| crystal | space group | case | experimental value | theory | remark | result |
|---|---|---|---|---|---|---|
| VW3MoC4N | Cm, monoclinic | +1.5% uniaxial strain along [100] | - | GGA-PBEsol | - | D(E) averaged from about 0.2 eV below to about 0.2 eV above EF 0.164 states/eV per atom; total energy per atom referenced to zero strain 5.357 meV per atom; tension-positive uniaxial stress 11.57 GPa |
| AgInSn | Cm, monoclinic | - | - | RPBE | - | D(E) averaged from about 0.2 eV below to about 0.2 eV above EF 0.432 states/eV per atom |
| B2 RuTa | Pm-3m, cubic | - | - | MS2 | - | D(E) averaged from about 0.2 eV below to about 0.2 eV above EF 1.518 states/eV per atom; avg. Fermi velocity vF 3.388 10⁵ m/s |
| FeCl2 | - | 2D slab | - | DFT-LDA | - | D(E) averaged from about 0.2 eV below to about 0.2 eV above EF 0.915 states/eV per atom; near-EF spin polarization -100 %; highest spin magnetic moment among all atomic sites 3.458 μB |
| Au2In | I4/mmm, tetragonal | on the lattice of Au2Al | - | GGA-PBEsol | - | D(E) averaged from about 0.2 eV below to about 0.2 eV above EF 0.235 states/eV per atom; avg. Fermi velocity vF 12.38 10⁵ m/s |
| Ge2Si3C3Sn2 | P3m1, trigonal | - | - | MS2 | - | D(E) averaged from about 0.2 eV below to about 0.2 eV above EF 0.078 states/eV per atom |
| Ag2In | P63/mmc, hexagonal | on the lattice of Cu2In | - | GGA-PBEsol | - | D(E) averaged from about 0.2 eV below to about 0.2 eV above EF 0.161 states/eV per atom |
| L1₂-ordered Pt3Ag | - | +0.5% biaxial strain in the (110) plane | - | GGA-PBEsol | - | D(E) averaged from about 0.2 eV below to about 0.2 eV above EF 0.882 states/eV per atom; total energy per atom referenced to zero strain 0.864 meV per atom; avg. in-plane stress (+ = tension) 1.770 GPa |
| Ta2Nb4C3 | C2/m, monoclinic | C2/m order with 50% unlike pairs | - | TPSS | - | D(E) averaged from about 0.2 eV below to about 0.2 eV above EF 0.293 states/eV per atom |
| Al2Mn | Fm-3m | - | - | r2SCAN meta-GGA | - | D(E) averaged from about 0.2 eV below to about 0.2 eV above EF 0.425 states/eV per atom; avg. Fermi velocity vF 7.466 10⁵ m/s; near-EF spin polarization -10.95 %; GH 26.49 GPa; Hill-averaged Young's modulus 71.49 GPa; single-crystal elastic constant C11 111.1 GPa |
| FePtPd2 | Fm-3m | at 6 GPa | - | GGA-PBE | - | D(E) averaged from about 0.2 eV below to about 0.2 eV above EF 0.754 states/eV per atom; avg. Fermi velocity vF 3.103 10⁵ m/s; near-EF spin polarization -23.29 %; highest spin magnetic moment among all atomic sites 3.320 μB |
| NiCo2Si | Fm-3m | - | - | r2SCAN meta-GGA | - | D(E) averaged from about 0.2 eV below to about 0.2 eV above EF 0.772 states/eV per atom; avg. Fermi velocity vF 3.213 10⁵ m/s; near-EF spin polarization -55.50 %; highest spin magnetic moment among all atomic sites 1.380 μB |
| NbTi2Si2Ge | P2/m, monoclinic | +1.5% biaxial strain in the (001) plane | - | GGA-PBEsol | - | D(E) averaged from about 0.2 eV below to about 0.2 eV above EF 0.579 states/eV per atom; total energy per atom referenced to zero strain 4.376 meV per atom; avg. in-plane stress (+ = tension) 3.254 GPa |
| K2HfMoO6 | P4/mmm | - | - | r2SCAN meta-GGA | - | D(E) averaged from about 0.2 eV below to about 0.2 eV above EF 0.105 states/eV per atom |
| In2NP | P3m1, trigonal | +0.75% shear strain between [11-20] and [0001] | - | GGA-PBEsol | - | D(E) averaged from about 0.2 eV below to about 0.2 eV above EF 0.127 states/eV per atom; total energy per atom referenced to zero strain 0.096 meV per atom; shear stress σs 0.200 GPa |
| Cu4InBi | P-6m2, hexagonal | at 12 GPa | - | r2SCAN meta-GGA | - | D(E) averaged from about 0.2 eV below to about 0.2 eV above EF 0.287 states/eV per atom |
| PtRu3SiGe3 | Pm, monoclinic | - | - | r2SCAN meta-GGA | - | D(E) averaged from about 0.2 eV below to about 0.2 eV above EF 0.441 states/eV per atom |
| VNbO4 | I-4m2, tetragonal | +1% biaxial strain in the (001) plane | - | DFT-LDA | - | D(E) averaged from about 0.2 eV below to about 0.2 eV above EF 0.666 states/eV per atom; near-EF spin polarization 90.10 %; highest spin magnetic moment among all atomic sites 1.304 μB |
| fcc Ir | Fm-3m | at 12 GPa | Ir (fcc, Fm-3m) at ambient pressure: melting point = 2727 K | r2SCAN meta-GGA | - | D(E) averaged from about 0.2 eV below to about 0.2 eV above EF 0.839 states/eV per atom; avg. Fermi velocity vF 8.515 10⁵ m/s; temperature of fusion (T_fus) 2922 K |
| TiCoNiSi2 | I-4m2, tetragonal | - | - | PW91 | - | D(E) averaged from about 0.2 eV below to about 0.2 eV above EF 0.758 states/eV per atom |
| Laves phase KBi2 | - | +3.6% biaxial strain in the (001) plane, other dimensions held | - | PBE+D3(BJ) | doubtful | D(E) averaged from about 0.2 eV below to about 0.2 eV above EF 0.622 states/eV per atom |
| BiRuO3 | R3c, rhombohedral | -1.5% uniaxial strain along [0001] | - | r2SCAN+rVV10 | - | D(E) averaged from about 0.2 eV below to about 0.2 eV above EF 0.618 states/eV per atom |
| Cd3SnS4 | Pm-3m, cubic | - | - | GGA-PBE | - | D(E) averaged from about 0.2 eV below to about 0.2 eV above EF 0.153 states/eV per atom |
| FeS | P4/nmm, tetragonal | - | - | DFT-LDA | - | D(E) averaged from about 0.2 eV below to about 0.2 eV above EF 0.550 states/eV per atom; avg. Fermi velocity vF 3.086 10⁵ m/s |